First-principles data

1. HfTi2C3 (P-3m1), Na substituting for Hf, 1 in 4: r2SCAN meta-GGA unit cell dimension a 3.141 Å, c 7.724 Å, doped-site bond distance d_avg, averaged over the 6 nearest neighbours 2.366 Å, volumetric strain based on volume per atom 0.409 %
2. Zn5CdS6 (P3m1), V_S^{×} defect (site 1 of 6), 36-atom cell: HSE06@PBE theoretical largest Eg near the Fermi energy 2.354 eV, theoretical ε(lowest unoccupied) − ε(highest occupied) 2.354 eV
3. trigonal Se, F_i^{×} defect, 27-atom cell, from the pure elements: PBE+rVV10L (remark: doubtful: it includes the strain energy of another functional's geometry) ΔEf -0.4 eV
4. Al, (110) face, 4.3 Å film: rSCAN (remark: doubtful) D(E) averaged from about 0.2 eV below to about 0.2 eV above EF 0.448 states/eV per atom
5. AgCuAs2Te2 (Pmn21), P substituting for Te (next to 3 Ag and 1 As), 1 in 8: DFT (PBE) unit cell dimension a 4.276 Å, b lattice parameter 12.63 Å, c 5.963 Å, doped-site bond distance d_avg, averaged over the 4 nearest neighbours 2.393 Å, volumetric strain based on volume per atom -2.911 %
6. Al7InP4As2Sb2 (Cm): DFT (PBE) theoretical bandgap energy 0.7 eV
7. Cd2P3I (C2/c), (001) surface, 14.7 Å film: DFT (PBEsol) average nearest-neighbour interatomic distance 2.460 Å, distance between the top and bottom atomic planes of the slab 13.73 Å, shortest interatomic contact 2.169 Å
8. Al3PAs2 (I-4m2), N_P defect, 1 in 5: HSE06@PBE theoretical largest Eg near the Fermi energy 2.041 eV, theoretical ε(lowest unoccupied) − ε(highest occupied) 2.041 eV
9. ZnK4As2 (R-3m), (11-20) face, 11.4 Å film: r2SCAN meta-GGA electron affinity (EA) 2.0 eV
10. HgCdZn2Se4 (P-42m): DFT-LDA enthalpy of mixing ΔH_mix from the P-43m end members Zn3CdSe4 and CdHg3Se4 6.557 meV atom⁻¹
11. CaC2 (I4/mmm), (001) face, 15.8 Å film: rVV10 electron affinity (EA) 4.7 eV
12. Au, (001) face, 10.2 Å film: DFT (PBEsol) D(E) averaged from about 0.2 eV below to about 0.2 eV above EF 0.266 states/eV per atom
13. In3Sc4N7 (C2/m), O_N defect (site 3 of 4), 1 in 14: RPBE theoretical largest Eg near the Fermi energy 1.482 eV, theoretical ε(lowest unoccupied) − ε(highest occupied) 0.000 eV
14. CaKCO3F, (11-20) slab, about 8 Å thick, with S for the outermost O: DFT (PBEsol) average nearest-neighbour interatomic distance 1.804 Å, distance between the outermost atomic planes 8.235 Å, substituent–host nearest-neighbor distance in the film 1.714 Å
15. columbite-type SnO2, (100) face, 7.2 Å film: HSE06 hybrid DFT electron affinity (EA) 6.6 eV [measured: SnO2 (P42/mnm): electron affinity 4.3 eV]
16. Ti3SiO8 (Immm): DFT (PBEsol) effective mass of electrons 1.20 m0
17. ZrHf2S6 (C2/m), 2D sheet, 2 layers: PBE+D3(BJ) electron affinity (EA) 5.3 eV
18. Pd5Ca (P6/mmm), Sr_Ca defect, under +1.6% of biaxial strain in the (0001) plane, 1 in 6: r2SCAN meta-GGA D(E) averaged from about 0.4 eV below to about 0.4 eV above EF 0.781 states/eV per atom
19. RhCuAl4 (I422), (100) surface, 6.0 Å film: DFT (PBE) average nearest-neighbour interatomic distance 2.477 Å, distance between the top and bottom atomic planes of the slab 4.752 Å, shortest interatomic contact 2.449 Å
20. W3Mo (Immm): DFT (PBE) D(E) averaged from about 0.2 eV below to about 0.2 eV above EF 0.484 states/eV per atom, ⟨vF⟩ 7.542 10⁵ m/s
21. SnPbSe2 (R-3m), (11-20) face, 8.5 Å film: HSEsol theoretical bandgap energy 1.2 eV
22. zinc-blende AgI: DFT (PBE) G_Hill 6.38 GPa, modulus of elasticity (Hill average) 17.72 GPa, elastic tensor component C11 31.10 GPa, elastic tensor component C12 24.07 GPa, elastic tensor component C44 9.52 GPa [measured: AgI (β, P63mc): shear modulus 4.4 GPa, Young's modulus 12 GPa]
23. Co2GaAl (P4/mmm): DFT (PBEsol) volume per atom 11 Å³/atom
24. A7 Sb, (11-20) face, 8.8 Å film: PET-MAD-S 1.6 (machine-learned potential) γ_surf 0.4 J/m2